We ran r²SCAN and r²SCAN+rVV10 on Mg2Ga2Se4S (space group P-3m1, trigonal) and found that its max. polar LO freq. is 354 1/cm. When KPrSiSe4 (space group P2_1, monoclinic) is calculated with r²SCAN and r²SCAN+rVV10, the max. polar LO freq. is 474 1/cm. When β-HfB2O5 is calculated with DFT-r2SCAN, the max. polar LO freq. is 1314 1/cm. When BaGe4O9 (space group P321) is calculated with DFT-r2SCAN, the max. polar LO freq. is 901 1/cm. We ran DFT-r2SCAN on Sr2PdH4 (space group Pnma, orthorhombic) and found that its max. polar LO freq. is 1479 1/cm. We ran DFT-r2SCAN on CsC2AsH6Se2 (space group C2/c, monoclinic) and found that its max. polar LO freq. is 3131 1/cm. When Mg2MnVO6 (space group P1) is calculated with r²SCAN+U and HSE06, the max. polar LO freq. is 823 1/cm. When LiLa2SbO6 (space group P2_1/c, monoclinic) is calculated with DFT-r2SCAN, the max. polar LO freq. is 668 1/cm. We ran r²SCAN and r²SCAN+rVV10 on Cd2ZnSe2S (space group Cmc2_1, orthorhombic) and found that its max. polar LO freq. is 322 1/cm. We ran DFT-r2SCAN on calcium zirconate (space group R-3, rhombohedral) and found that its max. polar LO freq. is 695 1/cm. When AgScSeS (space group R3m, rhombohedral) is calculated with DFT-r2SCAN, the max. polar LO freq. is 370 1/cm. When Ca2PdF6 (space group Cmce, orthorhombic) is calculated with DFT-r2SCAN, the max. polar LO freq. is 576 1/cm.